DFT results

crystal  case  functional  remark  result
dehydrated amorphous SiO₂ with strained, exposed Si sites and 1.4 free OH/nm²  C atom (bonded to H, 2 C and Ru; one of 5 alike) of intact adsorbed (2,4-dimethylpentadienyl)(ethylcyclopentadienyl)ruthenium, adsorbate coverage of 0.69 per nm²  r2SCAN on r2SCAN+rVV10 geometries  one small patch, and a learned potential made the glass; the surface is metastable, as it has a lower form  ground-state q_Bader(C) -0.13 e; net Bader charge of the core-ionized carbon atom, core-hole charge included -1.23 e; Bader electron gain ΔN of the adsorbate in response to core ionization (overestimates the transferred charge) 0.09; initial-state ΔBE(C 1s) range across like atoms (max − min) 0.31 eV
clean CoSi₂(111) surface with Si–Co–Si trilayer termination  C atom (in C3H5O; bonded to 3 H and C) of reacted EtCOOH (split into C3H5O (on Co and Si) and OH (on Si)), adsorbate coverage of 0.91 per nm²  r2SCAN on r2SCAN+rVV10 geometries  other products may be lower  ground-state q_Bader(C) 0.01 e; net Bader charge of the core-ionized carbon atom, core-hole charge included -1.09 e; Bader electron gain ΔN of the adsorbate in response to core ionization (overestimates the transferred charge) 0.48
bare W(110) slab  C atom (bonded to O and 2 C, and to W of the surface; one of 2 alike) of intact adsorbed hexafluoroacetylacetone (enol), adsorbate coverage of 0.88 per nm²  r2SCAN on r2SCAN+rVV10 geometries  -  ground-state q_Bader(C) 0.32 e; net Bader charge of the core-ionized carbon atom, core-hole charge included -0.60 e; Bader electron gain ΔN of the adsorbate in response to core ionization (overestimates the transferred charge) 0.80; initial-state ΔBE(C 1s) range across like atoms (max − min) 0.16 eV
Si(100)-(2×1), with one NH2 and one H on each dimer, and every NH2 on the same side of the row  C atom (in C5H8O2; bonded to O and 2 C, and to Si of the surface) of reacted acetylacetone (enol) (inserted into a surface Si-Si bond), coverage 0.85 per nm²  r2SCAN on r2SCAN+rVV10 geometries  other products may be lower  ground-state q_Bader(C) -0.09 e; net Bader charge of the core-ionized carbon atom, core-hole charge included -0.80 e; Bader electron gain ΔN of the adsorbate in response to core ionization (overestimates the transferred charge) 0.35
H-covered Ru(0001) (θ = 1 ML, fcc sites)  C atom (bonded to 2 C, and to 2 Ru of the surface) of intact adsorbed 3-hexyne, adsorbate coverage of 0.99 per nm²  r2SCAN on r2SCAN+rVV10 geometries  at best metastable, as a reacted form is lower; a bond of the surface opens  ground-state q_Bader(C) -0.24 e; net Bader charge of the core-ionized carbon atom, core-hole charge included -1.09 e; Bader electron gain ΔN of the adsorbate in response to core ionization (overestimates the transferred charge) 0.99
β-Si₃N₄ (0001) with surface densities of 6.0 nm⁻² for NH₂ and 6.0 nm⁻² for NH  C atom (bonded to 3 H and C; one of 2 alike) of intact adsorbed ZnEt2, adsorbate coverage of 0.67 per nm²  r2SCAN on r2SCAN+rVV10 geometries  -  ground-state q_Bader(C) 0.00 e; net Bader charge of the core-ionized carbon atom, core-hole charge included -1.05 e; Bader electron gain ΔN of the adsorbate in response to core ionization (overestimates the transferred charge) 0.07
Ir(111) with a quarter monolayer of O adsorbed at fcc hollows in a (2×2) pattern  C atom (bonded to 3 H and N; C-N 1.38 Å) of intact adsorbed SiMe3(NMe2), adsorbate coverage of 0.98 per nm²  r2SCAN on r2SCAN+rVV10 geometries  at best metastable, as a reacted form is lower  ground-state q_Bader(C) 0.50 e; net Bader charge of the core-ionized carbon atom, core-hole charge included -0.69 e; Bader electron gain ΔN of the adsorbate in response to core ionization (overestimates the transferred charge) 0.62
bare α-Al₂O₃ (0001) substrate  C atom (bonded to 3 H and C, and to Al of the surface) of intact adsorbed GaEt3, adsorbate coverage of 0.73 per nm²  r2SCAN on r2SCAN+rVV10 geometries  at best metastable, as a reacted form is lower  ground-state q_Bader(C) -0.17 e; net Bader charge of the core-ionized carbon atom, core-hole charge included -1.20 e; Bader electron gain ΔN of the adsorbate in response to core ionization (overestimates the transferred charge) 0.13
Mo(110) surface with a 1/2 ML (2×1) oxygen overlayer in threefold sites  C atom (bonded to 3 H and N; one of 8 alike) of intact adsorbed Hf(NMe2)4, adsorbate coverage of 0.89 per nm²  r2SCAN on r2SCAN+rVV10 geometries  partly dissociated, with a bond stretched by over 18%; at best metastable, as a reacted form is lower; the hole is probably overscreened in this small cell; a charge-transfer final state, so the main line may lie higher  net Bader charge of the core-ionized carbon atom, core-hole charge included -0.79 e; Bader electron gain ΔN of the adsorbate in response to core ionization (overestimates the transferred charge) 0.54
a-HfO₂ with OH coverage of 6.7 nm⁻²  C atom (in C2F3O2; bonded to 2 O and C) of reacted CF3COOH (split into C2F3O2 (on Hf) and H (on O)), adsorbate coverage of 0.84 per nm²  r2SCAN on r2SCAN+rVV10 geometries  one small patch, and a learned potential made the glass; other products may be lower; less sure, as electrons probably drifted into a level that the hole pulls down  net Bader charge of the core-ionized carbon atom, core-hole charge included 0.58 e; Bader electron gain ΔN of the adsorbate in response to core ionization (overestimates the transferred charge) 0.25
clean a-InGaZnO₄ slab  C atom (bonded to H, O and 2 C) of intact adsorbed iPrOH, adsorbate coverage of 0.86 per nm²  r2SCAN on r2SCAN+rVV10 geometries  one small patch, and a learned potential made the glass  ground-state q_Bader(C) 0.44 e; net Bader charge of the core-ionized carbon atom, core-hole charge included -0.60 e; Bader electron gain ΔN of the adsorbate in response to core ionization (overestimates the transferred charge) 0.14
bare Rh(111) slab  C atom (bonded to H and C, and to 2 Rh of the surface; one of 2 alike) of intact adsorbed C2H2, adsorbate coverage of 1.01 per nm²  r2SCAN on r2SCAN+rVV10 geometries  -  ground-state q_Bader(C) -0.25 e; net Bader charge of the core-ionized carbon atom, core-hole charge included -1.14 e; Bader electron gain ΔN of the adsorbate in response to core ionization (overestimates the transferred charge) 1.02
pristine AlN(101̄0)  C atom (in C3H7O; bonded to 3 H and C; C-C 1.54 Å) of reacted iPrOH (split into C3H7O (on Al) and H (on N)), adsorbate coverage of 1.08 per nm²  r2SCAN on r2SCAN+rVV10 geometries  other products may be lower  ground-state q_Bader(C) -0.08 e; net Bader charge of the core-ionized carbon atom, core-hole charge included -1.16 e; Bader electron gain ΔN of the adsorbate in response to core ionization (overestimates the transferred charge) 0.15
TiN(111) with a mixed O/OH termination (O:OH = 2:1) filling all sites of the next N layer  C atom (in C4HF5, which has no bond to the surface; bonded to 2 C and F) of reacted hexafluorobutadiene (split into C4HF5 (with H from the slab, with no bond to the surface) and HF (with H from the slab, with no bond to the surface)), adsorbate coverage of 1.08 per nm²  r2SCAN on r2SCAN+rVV10 geometries  an idealized termination; other products may be lower  ground-state q_Bader(C) 0.80 e